Simulation summary

| crystal | space group | case | functional | mean interatomic distance between tin and its 4 nearest neighbouring atoms [Å] |
|---|---|---|---|---|
| SnCu$_{4}$GeS$_{2}$Te$_{4}$ | Pmn2$_{1}$, no. 31 | (2,2) superlattice | r2SCAN | 2.677 |